First-principles data

Ru(0001), with a quarter layer of O in hcp hollows (2×2), bis(ethylcyclopentadienyl)ruthenium adsorbed on a full inhibitor layer of (dimethylamino)trimethylsilane (bound by SiMe3(NMe2) → SiC3H9* + C2H6N*; 1.1 per nm²), 1.76 nm² cell by transition-state theory on r2SCAN+rVV10 (remark: not checked against measurements; with estimated vibrations) => Arrhenius activation energy of molecular desorption (250 °C) 0.89 eV, log10 of the prefactor of molecular desorption in s⁻¹ (250 °C) 18.2, log10 of the rate constant of molecular desorption in s⁻¹ (150 °C) 7.7, log10 of the rate constant of molecular desorption in s⁻¹ (250 °C) 9.7, log10 of the rate constant of molecular desorption in s⁻¹ (350 °C) 11.1
OH-terminated amorphous HfO2 (6.7 OH nm⁻²), reaction O-H* + LaCp3 → O-La(C5H5)2* + CpH (LaCp3 = tris(cyclopentadienyl)lanthanum) at a full inhibitor layer of (dimethylamino)trimethylsilane (bound by SiMe3(NMe2) + H* → SiC3H9* + C2H7N; 2.5 per nm²), lateral cell area: 1.19 nm² by r2SCAN+rVV10 (remark: one patch of a glass that a learned potential made) => Bader charge of the reacting O atom at the transition state -1.32 e, Bader charge of the reacting H atom at the transition state 0.36 e, Bader charge of the reacting La atom at the transition state 1.89 e, Bader charge of the reacting C atom at the transition state -0.26 e
θ-phase TaN(0001) capped by one monolayer of NH in the next N positions, MoCl5 adsorbed, lateral cell area: 0.89 nm² by rev-vdW-DF2//r2SCAN+rVV10 (remark: not checked against measurements; crowded by its periodic images; includes a change of the surface's moments; its electronic state is in doubt; the adsorbed molecule is an ion) => molecular adsorption energy (negative if bound) -1.48 eV
OH-terminated amorphous Al2O3 (7.2 OH nm⁻²), reaction O-H* + InCp → O-In* + CpH (InCp = (cyclopentadienyl)indium) at a full inhibitor layer of (dimethylamino)trimethylsilane (bound by SiMe3(NMe2) + H* → SiC3H9* + C2H7N; 2.7 per nm²), lateral cell area: 1.11 nm² by rev-vdW-DF2//r2SCAN+rVV10 (remark: not checked against measurements; one patch of a glass that a learned potential made; the slab has a lower form) => transition-state energy (relative to the separated reactants) 0.47 eV, activation barrier (from the adsorbed state) 0.93 eV, shift of the transition-state energy by the inhibitor (inhibited less uninhibited surface, each at its best site) 0.51 eV, reaction energy (from the separated reactants to the adsorbed products) -0.52 eV, reaction energy (from the separated reactants to the separated products) -0.19 eV
clean (111) surface of copper, reaction SiH3(NSi2H6) → SiH3* + NSi2H6* at a full inhibitor layer of butanethiol (bound by BuSH → C4H9S* + ½ H2; 6.1 per nm²), 1.48 nm² supercell, gas pressure 10 Pa by transition-state theory on optB88-vdW//r2SCAN+rVV10 (remark: not checked against measurements; an inhibitor lifts off the surface, over an unknown barrier; from a constrained structure, not a true saddle; includes a rearrangement of the surface; the inhibitors move aside, over an unknown barrier; with estimated vibrations) => log10 of the rate constant of the reaction from the adsorbed state in s⁻¹ (250 °C) -25.1
β-Si3N4(0001) with 6.0 OH and 6.0 NH per nm², carrying the product of O-H* + Mo(NtBu)2(NMe2)2 → O-Mo(NtBu)2(NMe2)* + HNMe2, reaction Mo(NtBu)2(NMe2)* + H2 → MoH(NtBu)(NHtBu)(NMe2)*, 1.50 nm² supercell, gas pressure 10 Pa by transition-state theory on HSE06-D3(BJ)//r2SCAN+rVV10 (remark: not checked against measurements; a lower path may exist; the precursor's own reaction is doubtful; the product can fall back, so it assumes a further step that takes 1 s; the slab has a lower form; with estimated vibrations) => log10 of the net rate per site in s⁻¹, ignoring competing reactions (150 °C) -15.1, log10 of the net rate per site in s⁻¹, ignoring competing reactions (250 °C) -12.0, log10 of the net rate per site in s⁻¹, ignoring competing reactions (350 °C) -11.8, log10 of the net rate per site in s⁻¹, ignoring competing reactions (450 °C) -11.8
clean TiN (100) facet, Mo(CO)6 adsorbed on a full inhibitor layer of 1,3-dimethylimidazol-2-ylidene (bound by IMe → C5H7N2* + ½ H2; 3.4 per nm²), 1.78 nm² supercell, gas pressure 10 Pa by transition-state theory on rev-vdW-DF2//r2SCAN+rVV10 (remark: not checked against measurements; its electronic state is in doubt; the adsorbed precursor is ionized, so this holds only at about one per cell; with estimated vibrations) => log10 of the equilibrium fractional coverage by the intact molecule, ignoring reactions (250 °C) -6.4
OH-terminated amorphous SiO2 (4.1 OH nm⁻²), reaction O-H* + Co(iPr-amd)2 → O-Co(iPr-amd)* + HiPr-amd (Co(iPr-amd)2 = bis(N,N'-diisopropylacetamidinato)cobalt) at a full inhibitor layer of (dimethylamino)trimethylsilane (bound by SiMe3(NMe2) + H* → SiC3H9* + C2H7N; 2.8 per nm²), lateral cell area: 1.45 nm² by optB88-vdW//r2SCAN+rVV10 (remark: not checked against measurements; one patch of a glass that a learned potential made; the slab has a lower form) => reaction energy (from the separated reactants to the separated products) 0.68 eV
H-terminated Si(110) (one H per top-layer Si atom), reaction Mo(CO)6 → Mo(CO)5* + CO, lateral cell area: 1.25 nm² by optB88-vdW//r2SCAN+rVV10 (remark: not checked against measurements) => reaction energy (from the separated reactants to the adsorbed products) 0.37 eV, reaction energy (from the separated reactants to the separated products) 0.53 eV, desorption energy of the gaseous product 0.16 eV
O-precovered Mo(110) (θ = 0.5 ML, threefold hollows, 2×1 structure), reaction Hf(NMe2)4 → HfC6H18N3* + C2H6N* (Hf(NMe2)4 = tetrakis(dimethylamido)hafnium) at a full inhibitor layer of butanethiol (bound by BuSH → C4H9S* + ½ H2; 5.0 per nm²), less one molecule per cell,, 1.82 nm² supercell, gas pressure 10 Pa by transition-state theory on r2SCAN+rVV10 (remark: not checked against measurements; from a constrained structure, not a true saddle; the final products' energy is unknown; the inhibitors move aside, over an unknown barrier; the reference layer relaxed to a lower form; with estimated vibrations) => log10 of the net rate per site in s⁻¹, ignoring competing reactions (150 °C) -36.2, log10 of the net rate per site in s⁻¹, ignoring competing reactions (250 °C) -30.7, log10 of the net rate per site in s⁻¹, ignoring competing reactions (350 °C) -27.0
wurtzite CoO(0001) with 5.7 bridging OH per nm² (a model of cobalt's native oxide), reaction O-H* + MoO2Cl2 → O-MoO2Cl* + HCl at a full inhibitor layer of aniline (bound by aniline + OH* → C6H6N* + H2O; 3.6 per nm²), 1.40 nm² cell, gas at 10 Pa by transition-state theory on optB88-vdW//r2SCAN+rVV10 (remark: not checked against measurements; this method nearly closes the oxide's gap; with estimated vibrations) => Arrhenius activation energy of the reaction from the adsorbed state (400 °C) 0.75 eV, log10 of the rate constant of the reaction from the adsorbed state in s⁻¹ (400 °C) 7.6, log10 of the reverse rate constant in s⁻¹ (400 °C) 9.2, Arrhenius activation energy of desorption of the gaseous product (400 °C) 0.46 eV, log10 of the rate constant of desorption of the gaseous product in s⁻¹ (400 °C) 12.2, log10 of the reaction probability per collision (400 °C) 0.0
hydroxylated m-ZrO2(-111) with 4.5 × 10¹⁴ bridging OH/cm², reaction O-H* + Zr(NMe2)4 → O-Zr(NMe2)3* + HNMe2 (Zr(NMe2)4 = tetrakis(dimethylamido)zirconium) at a full inhibitor layer of butanethiol (bound by BuSH + OH* → C4H9S* + H2O; 3.0 per nm²), lateral cell area: 1.33 nm² by HSE06-D3(BJ)//r2SCAN+rVV10 (remark: not checked against measurements; an unconfirmed saddle; other bonds change too; the true top may be higher) => transition-state energy (relative to the separated reactants) -1.13 eV, shift of the transition-state energy by the inhibitor (inhibited less uninhibited surface, each at its best site) 1.67 eV
clean NiAl (110) facet, reaction MoO2Cl2 → MoOCl2* + O* at a full inhibitor layer of butanethiol (bound by BuSH → C4H9S* + ½ H2; 6.5 per nm²), 0.92 nm² supercell, gas pressure 10 Pa by transition-state theory on r2SCAN+rVV10 (remark: not checked against measurements; from a constrained structure, not a true saddle; includes a rearrangement of the surface; the inhibitors move aside, over an unknown barrier; the top may be a constrained point on the way into the layer; with estimated vibrations) => log10 of the prefactor of the reaction from the adsorbed state in s⁻¹ (400 °C) 12.2, log10 of the rate constant of the reaction from the adsorbed state in s⁻¹ (400 °C) 0.6
Si0.5Ge0.5(100)-(2×1), with one H on each dimer atom, reaction Si-H* + RuO4 → Si-(RuO4·H)*, 1.22 nm² cell by HSE06-D3(BJ)//r2SCAN+rVV10 (remark: r2SCAN+rVV10 missed its lab check on barriers; a lower, reacted state exists; its electronic state is in doubt; one random arrangement of the alloy) => activation barrier (from the adsorbed state) 0.09 eV
amorphous MoO3 with 4.1 OH/nm² (model of the native oxide on Mo), reaction [C2H5O]* + Ru(tmm)(CO)3 → [C2H5O]Ru(tmm)(CO)2* + CO (Ru(tmm)(CO)3 = tricarbonyl(trimethylenemethane)ruthenium) at a full inhibitor layer of ethanol (bound by EtOH + OH* → C2H5O* + H2O; 3.4 per nm²), 1.46 nm² supercell, gas pressure 10 Pa by transition-state theory on optB88-vdW//r2SCAN+rVV10 (remark: not checked against measurements; a higher saddle may lie on the way; a structure isn't fully relaxed; no saddle was found; one patch of a glass that a learned potential made; the products lie above the transition state; with estimated vibrations) => log10 of the net rate per site in s⁻¹, ignoring competing reactions (150 °C) -10.8, log10 of the net rate per site in s⁻¹, ignoring competing reactions (250 °C) -8.3, log10 of the net rate per site in s⁻¹, ignoring competing reactions (350 °C) -6.7
clean (0001) surface of cobalt, reaction C2H3O2* + H2 → AcOH + H* at a full inhibitor layer of acetic acid (bound by AcOH → C2H3O2* + ½ H2; 6.8 per nm²), 1.47 nm² supercell, gas pressure 10 Pa by transition-state theory on r2SCAN+rVV10 (remark: this method missed its lab check on layers' densities and losses; includes a rearrangement of the surface; other bonds change too) => log10 of the net rate per site in s⁻¹, ignoring competing reactions (150 °C) 0.0, log10 of the net rate per site in s⁻¹, ignoring competing reactions (250 °C) 0.6, log10 of the net rate per site in s⁻¹, ignoring competing reactions (350 °C) 1.0, log10 of the net rate per site in s⁻¹, ignoring competing reactions (450 °C) 1.3
clean (110) surface of tungsten, reaction Ru(tmm)(CO)3 → C7H5O3Ru* + H* (by C-H scission; Ru(tmm)(CO)3 = tricarbonyl(trimethylenemethane)ruthenium) at a full inhibitor layer of butanal (bound by butanal → C4H7O* + ½ H2; 4.0 per nm²), less one molecule per cell,, 1.48 nm² supercell, gas pressure 10 Pa by transition-state theory on optB88-vdW//r2SCAN+rVV10 (remark: not checked against measurements; from a constrained structure, not a true saddle; no path to this product was searched; the inhibitors move aside, over an unknown barrier; the top may be a constrained point on the way into the layer; with estimated vibrations) => log10 of the net rate per site in s⁻¹, ignoring competing reactions (150 °C) -5.4, log10 of the net rate per site in s⁻¹, ignoring competing reactions (250 °C) -5.0, log10 of the net rate per site in s⁻¹, ignoring competing reactions (350 °C) -4.7